formula, space group, system, theory, remark, result
bismuth selenobromide, P3m1, "ultrathin sheet, number of layers: 1", TPSS, doubtful, conduction band minimum below the vacuum level 4.6 eV
Mg3RhCu2In3(10-10) slab, P-62m, 13.1 Å slab, GGA-PBEsol, doubtful, N(E) within ~0.2 eV of E_F 0.384 states/eV per atom
MoInO4, Cmmm, -, HISS, -, theoretical band gap 2.9 eV
Sc2InSe, R-3m, "Ge substituting for In, 1 in 7", r2SCAN+SOC, doubtful: it includes the strain energy of another functional's geometry, substitution energy E_sub -0.7 eV